{"formula": "Ag₂BaHfSe₄(001) slab", "sg": "I222", "case": "12.8 Å slab", "xc": "DFT-HSE06", "IP [eV]": 5.5}
{"formula": "CaBi2O4", "sg": "Fdd2", "case": "(010) surface, 8.9 Å film", "xc": "DFT-PBEsol", "IP [eV]": 4.9}
{"formula": "CdPbSnTe₃(100) slab", "sg": "Imm2", "case": "8.8 Å slab", "xc": "vdW-DF2", "IP [eV]": 4.9}
{"formula": "ZnSe (zinc selenide)", "sg": "R3m", "case": "(112̄0) facet, 8.0 Å slab", "xc": "DFT (LDA)", "IP [eV]": 5.9, "measured": "ZnSe (phase not stated): ionisation energy = 6.82 eV (photothreshold)"}
{"formula": "Al₃As₃Ga₂Sb₂(100) slab", "sg": "I4̄m2", "case": "8.3 Å slab", "xc": "GAM", "IP [eV]": 4.7}
{"formula": "Ba2Zn2PAsO", "sg": "Cm", "case": "(010) surface, 6.1 Å film", "xc": "DFT-HSE06", "IP [eV]": 4.1}
{"formula": "I₆MnRb₂(111) slab", "sg": "Fm3̄m", "case": "6.4 Å slab", "xc": "DFT-HSE06", "IP [eV]": 6.1}
{"formula": "PbS₂Sn(010) slab", "sg": "C2/m", "case": "8.2 Å slab", "xc": "DFT-PBEsol", "IP [eV]": 4.7}
{"formula": "Br₆Cs₂Ge(110) slab", "sg": "Fm3̄m", "case": "7.5 Å slab", "xc": "DFT-r2SCAN", "IP [eV]": 6.7}
{"formula": "O₄TiV(110) slab", "sg": "C222₁", "case": "4.6 Å slab", "xc": "DFT-PBEsol", "IP [eV]": 5.5}
{"formula": "H3CdSI3", "sg": "P1", "case": "sheet, 2 layers", "xc": "DFT (LDA)", "remark": "doubtful", "IP [eV]": 5.4}
{"formula": "SrHN", "sg": "Pnma", "case": "(001) surface, 11.1 Å film", "xc": "SG4", "IP [eV]": 2.3}
{"formula": "GeSSe", "sg": "P2₁/c", "case": "2D sheet, thickness of 2 layers", "xc": "DFT (LDA)", "IP [eV]": 6.2}
{"formula": "Na4GaI5", "sg": "C2/m", "case": "(010) surface, 9.1 Å film", "xc": "DFT-PBEsol", "IP [eV]": 5.1}
{"formula": "KMnF3", "case": "(100) film, about 9 Å thick, with Cl for the outermost F", "xc": "DFT-PBEsol", "IP [eV]": 5.1}
{"formula": "BaCrO₄ (barium chromate)", "sg": "I4₁/amd", "case": "(100) facet, 3.9 Å slab", "xc": "DFT-r2SCAN", "IP [eV]": 7.1}
{"formula": "AgCdInS₃(010) slab", "sg": "Cm", "case": "6.1 Å slab", "xc": "DFT-r2SCAN", "IP [eV]": 5.9}
{"formula": "fluorite-type radium fluoride(110) slab", "case": "4.5 Å slab", "xc": "DFT-HSE06", "IP [eV]": 7.9}
{"formula": "PbSnO₃ (lead metastannate)", "sg": "C2/m", "case": "(100) facet, 12.5 Å slab", "xc": "DFT-PBEsol", "IP [eV]": 6.6}
{"formula": "Cd₃HgS₂Te₂(112̄0) slab", "sg": "P3m1", "case": "8.7 Å slab", "xc": "AM05", "IP [eV]": 5.4}
{"formula": "BaPdS2", "case": "(110) film, about 11 Å thick", "xc": "DFT-PBEsol", "IP [eV]": 3.4}
{"formula": "vacancy-ordered double perovskite Cs2HfBr6", "sg": "Fm-3m", "case": "(111) surface, 12.4 Å film", "xc": "DFT-HSE06", "IP [eV]": 7.1}
{"formula": "As₄Ba₃Mg₂(010) slab", "sg": "C2/m", "case": "9.1 Å slab", "xc": "HSEsol", "IP [eV]": 3.1}
{"formula": "Mo₃Se₄Te₄W", "case": "neutral Mo on the Se site (site 3 of 4) in a sheet, 72-atom simulation cell", "xc": "DFT (LDA)", "remark": "doubtful", "IP [eV]": 4.8}
{"formula": "GaIn₃N₅Sc(100) slab", "sg": "Imm2", "case": "6.9 Å slab", "xc": "vdW-DF2", "remark": "doubtful: the cells may differ in a second way, such as a distortion that only some of them made, so their differences needn't come from the stated change", "IP [eV]": 5.4}
{"formula": "RbTlI2", "sg": "R-3m", "case": "(10-10) surface, 4.3 Å film", "xc": "optB88-vdW", "IP [eV]": 5.2}
{"formula": "BaF₄H₂O₂Te(100) slab", "sg": "Pmn2₁", "case": "16.4 Å slab", "xc": "r2SCAN+D3(BJ)-ATM", "IP [eV]": 7.2}
{"formula": "O₄Sn₃Zn", "sg": "Amm2", "case": "2D sheet, thickness of 2 layers", "xc": "rVV10", "remark": "doubtful", "IP [eV]": 4.6}
{"formula": "BiFeO₄(110) slab", "sg": "I4₁md", "case": "9.7 Å slab", "xc": "DFT-PBEsol", "IP [eV]": 5.6}
{"formula": "Cu₃S₂Tl(110) slab", "sg": "C2/m", "case": "10.9 Å slab", "xc": "MS1", "IP [eV]": 4.4}
{"formula": "Ga₂NP(110) slab", "sg": "Pmc2₁", "case": "9.1 Å slab", "xc": "HISS", "IP [eV]": 6.1}
{"formula": "NaCl-type strontium sulfide(110) slab", "case": "10.6 Å slab", "xc": "DFT-r2SCAN", "IP [eV]": 4.2}